Within DFT-r2SCAN, SnY₃S₂ (space group P-3m1) is found to have a colour CIELAB (L*) of 70, a colour CIELAB (a*) of 3, a colour CIELAB (b*) of 9 and a colour CIELAB (C*) of 9. Within DFT-r2SCAN, ZnPtMgSc (space group F-43m) is found to have a colour CIELAB (L*) of 71, a colour CIELAB (a*) of 14, a colour CIELAB (b*) of 8 and a colour CIELAB (C*) of 16. Within DFT-r2SCAN, Al₂Ru₃Hf (space group P4/mmm) is found to have a colour CIELAB (L*) of 69, a colour CIELAB (a*) of 1, a colour CIELAB (b*) of -4 and a colour CIELAB (C*) of 4. Within DFT-r2SCAN, Au₅Sb (space group Cmmm) is found to have a colour CIELAB (L*) of 88, a colour CIELAB (a*) of -2, a colour CIELAB (b*) of 8 and a colour CIELAB (C*) of 8. Zn₃RuTi₄ (space group P4/mmm) was studied in DFT-r2SCAN, where its colour CIELAB (L*) equals 78, its colour CIELAB (a*) equals 0.00, its colour CIELAB (b*) equals 5 and its colour CIELAB (C*) equals 5. PtRh₃La₂Si₄ (space group P-4m2) was studied in DFT-r2SCAN, where its colour CIELAB (L*) equals 73, its colour CIELAB (a*) equals 6, its colour CIELAB (b*) equals 4 and its colour CIELAB (C*) equals 7. Within DFT-r2SCAN, K2Ag2Au (space group Immm) is found to have a colour CIELAB (L*) of 76, a colour CIELAB (a*) of 0.00, a colour CIELAB (b*) of -2 and a colour CIELAB (C*) of 2. Within r2SCAN+rVV10, ZnLa₃N (space group R-3c) is found to have a colour CIELAB (L*) of 79, a colour CIELAB (a*) of -4, a colour CIELAB (b*) of 3 and a colour CIELAB (C*) of 5. Within DFT-r2SCAN, Ni₄Co₄Fe (space group I4/mmm) is found to have a colour CIELAB (L*) of 83, a colour CIELAB (a*) of 1, a colour CIELAB (b*) of 0.00 and a colour CIELAB (C*) of 1. Within DFT-r2SCAN, ScZrPd2 (space group P4/mmm) is found to have a colour CIELAB (L*) of 74, a colour CIELAB (a*) of 12, a colour CIELAB (b*) of 29 and a colour CIELAB (C*) of 31. TiAgEuO₄ (space group Pbcm) was studied in DFT-r2SCAN, where its colour CIELAB (L*) equals 48, its colour CIELAB (a*) equals 1, its colour CIELAB (b*) equals -3 and its colour CIELAB (C*) equals 3. Sr2PdCuIn4 (space group Amm2) was studied in DFT-r2SCAN, where its colour CIELAB (L*) equals 78, its colour CIELAB (a*) equals -1, its colour CIELAB (b*) equals -1 and its colour CIELAB (C*) equals 1. Pd3SnTe (space group Pmmn) was studied in r2SCAN+rVV10, where its colour CIELAB (L*) equals 83, its colour CIELAB (a*) equals -1, its colour CIELAB (b*) equals 10 and its colour CIELAB (C*) equals 10. InZn₄Au₅ (space group P4/mmm) was studied in DFT-r2SCAN, where its colour CIELAB (L*) equals 90, its colour CIELAB (a*) equals 1, its colour CIELAB (b*) equals -3 and its colour CIELAB (C*) equals 3. Within DFT-r2SCAN, Hg4CdF12 (space group I4/mmm) is found to have a colour CIELAB (L*) of 32, a colour CIELAB (a*) of -17, a colour CIELAB (b*) of 11 and a colour CIELAB (C*) of 20. Within DFT-r2SCAN, Sc₃AsTe₂ (space group C2/c) is found to have a colour CIELAB (L*) of 59, a colour CIELAB (a*) of -2, a colour CIELAB (b*) of -6 and a colour CIELAB (C*) of 6.